Calculated properties

## the aqueous cleavage of the Zr-O bond of Zr(OH)2F-OZr(OH)3 (a cluster model of ZrO2) by HF with H3O⁺, 3 further explicit waters, etchant at 1 mol/L, its parts already together, a path on which the metal first binds the new group
r2SCAN-D4/SMD//B3LYP-D4 results
remark: this method missed its lab check; includes the metal's uptake of water; the metal may hold too few waters; forms with a further bridge, which can be much lower, were left out
Gibbs energy of the product complex relative to the separated reactants (25 °C): -148.8 kJ/mol

## aqueous cleavage of the Si-N bond of the silicon oxynitride cluster model Si(OSiH3)2(NH2)-NHSiH3 by two HF, reactants plus 3 explicit H2O, preformed etchant complex conc. 1 M, associative mechanism
LC-ωPBE-D3(BJ)/SMD//B3LYP-D4 results
remark: this method missed its lab check
Gibbs energy of the product complex relative to the separated reactants (25 °C): -54.6 kJ/mol